DFT results

amorphous B58Si42 at 2.351 g/cm³ was studied in r2SCAN+rVV10 (remark: a learned potential made the glass), where its Young's modulus (Y) equals 179.838 GPa, its average CN equals 5.047, its average distance between bonded atoms equals 2.003 Å, its formation energy per atom (E$_{form}$) equals 0.277 eV atom⁻¹ and its pressure equals -3.547 GPa. a-Si–N (61 at.% Si and 39 at.% N, 2.563 g/cc) was studied in r2SCAN+rVV10 (remark: a learned potential made the glass), where its Young's modulus (Y) equals 172.145 GPa, its average CN equals 3.563, its average distance between bonded atoms equals 1.969 Å, its formation energy per atom (E$_{form}$) equals -0.597 eV atom⁻¹ and its pressure equals -2.940 GPa. amorphous B55C33N12 at 3.109 g/cm³ was studied in r2SCAN+rVV10 (remark: a learned potential made the glass), where its Young's modulus (Y) equals 583.750 GPa, its average CN equals 4.483, its average distance between bonded atoms equals 1.613 Å, its formation energy per atom (E$_{form}$) equals 0.166 eV atom⁻¹ and its pressure equals 28.934 GPa. Within r2SCAN+rVV10, a-Si-C-H-N (20 at.% C, 18 at.% H and 7 at.% N, balance Si, 2.066 g/cc) (remark: a learned potential made the glass) is found to have a Young's modulus (Y) of 98.598 GPa, an average distance between bonded atoms of 2.045 Å, a formation energy per atom (E$_{form}$) of 0.077 eV atom⁻¹ and a pressure of -4.013 GPa. Within r2SCAN+rVV10, a-Si–C–N (67 at.% Si, 22 at.% C and 11 at.% N, 2.581 g/cc) (remark: a learned potential made the glass) is found to have a Young's modulus (Y) of 183.434 GPa, an average distance between bonded atoms of 2.069 Å, a formation energy per atom (E$_{form}$) of 0.002 eV atom⁻¹ and a pressure of -4.499 GPa. Within r2SCAN+rVV10, a-Si–C (46 at.% Si and 54 at.% C, 2.598 g/cc) (remark: a learned potential made the glass) is found to have a Young's modulus (Y) of 246.033 GPa, an average distance between bonded atoms of 1.909 Å, a formation energy per atom (E$_{form}$) of 0.271 eV atom⁻¹ and a pressure of -11.551 GPa. amorphous Si88C12 at 2.352 g/cm³ was studied in r2SCAN+rVV10 (remark: a learned potential made the glass), where its Young's modulus (Y) equals 129.704 GPa, its average distance between bonded atoms equals 2.270 Å, its formation energy per atom (E$_{form}$) equals 0.270 eV atom⁻¹ and its pressure equals -2.412 GPa. Within r2SCAN+rVV10, a-C-Si-H-N (20 at.% Si, 14 at.% H and 10 at.% N, balance C, 1.980 g/cc) (remark: a learned potential made the glass) is found to have a Young's modulus (Y) of 125.754 GPa, an average CN of 3.301, an average distance between bonded atoms of 1.670 Å, a formation energy per atom (E$_{form}$) of 0.191 eV atom⁻¹ and a pressure of -2.457 GPa.